Calculated properties

With rev-vdW-DF2, we obtain for Mn in place of one Cu atom 5.4 Å below the Cu(100) surface a vertical offset of Mn above the highest atoms of the clean substrate of -5.34 Å, an off-site relaxation distance of manganese of 0.02 Å, a distance from the manganese atom to its nearest copper neighbor of 2.56 Å, a net charge on manganese (Bader partitioning) of 0.53 e, a change in slab magnetic moment of 3.8 μB and a greatest distance moved by a host atom of 0.07 Å.